DFT results

| Compound | Case | Method | Remark | per-cell infrared absorption intensity for light polarized normal to the surface [km/mol] |
|---|---|---|---|---|
| α-cristobalite SiO2(101) with 4.9 single silanols per nm² | band of the rock of CH3 bonded to Si (the lower in wavenumber of 2 such; 3 modes per cell) at the reacting site after the step O-H* + SiMe3(NC4H8) → O-SiMe2(NC4H8)* + CH4, 1.6 nm² cell | DFT-PBEsol | not checked against measurements; the product may have lower forms; less sure, as it couples to atoms that were held | 7.5 |